Calculated properties

CuPtNi7 (Fmm2); SOGGA; net magnetization 0.51 Bohr magnetons per atom